DFT (PBEsol) run on Fe2Co3Sb4 (Cm, #8) finished: avg. distance from Fe to its 9 NNs = 2.535 Å, avg. distance from Co to its 9 NNs = 2.551 Å
DFT (r2SCAN) run on FeOsIn6 (Pmn21) finished: avg. distance from Fe to its 9 NNs = 2.715 Å